Computed values

We ran PET-MAD-S 1.6+D3(BJ) (machine-learned potential) on ordered BCl$_{0.5}$Br$_{2.5}$ (Pm) (under 8 GPa) (remark: without LO-TO splitting) and found that its highest-frequency Γ mode without LO–TO splitting is 903 cm⁻¹.

We ran r²SCAN on Cs2KAgF6 (Fm-3m) (remark: doubtful: a missing or small moment may come from starting with too little spin, or none) and found that its calculated electronic band gap is 0.00 eV.

We ran r2SCAN+D3(BJ) on titanium diselenide (P6$_{3}$mc) (+1.6% biaxial strain in (0001), no Poisson relaxation) and found that its nearest-neighbor distance averaged over all atoms is 2.559 angstrom, its shortest Se nearest-neighbour distance is 2.557 angstrom and its longest Se bond length in the first coordination shell is 2.562 angstrom.

When A15 SnV$_{3}$ (Pm$\bar{3}$n) (-1.5% [110] uniaxial strain, lateral dimensions fixed) is calculated with GGA-PBEsol, the N(E) within ~0.2 eV of E$_{F}$ is 1.564 states/eV per atom, the energy relative to the unstrained structure is 2.015 meV per atom and the uniaxial normal stress (compression negative) is -2.998 GPa.

When AlCd$_{2}$NO$_{2}$ (Cmc2$_{1}$) is calculated with HSE, the calculated electronic band gap is 1.97 eV.

When KLiTe$_{2}$Zn (P3m1) is calculated with GGA-PBEsol, the hole effective mass (harmonic mean over directions) is 0.378 m_e, the Voigt–Reuss–Hill shear modulus is 14.83 GPa, the modulus of elasticity (Hill average) is 37.37 GPa, the C$_{11}$ is 50.74 GPa and the C$_{12}$ is 18.54 GPa.

We ran GGA-PBEsol on MgAl2Se4 (I-42m) (remark: without LO-TO splitting) and found that its highest-frequency Γ mode without LO–TO splitting is 411 cm⁻¹.

We ran HSE on AuPt$_{5}$ (P4/mmm) (under 10 GPa) and found that its lowest zone-center optical phonon frequency (negative if imaginary) is 58.87 cm⁻¹.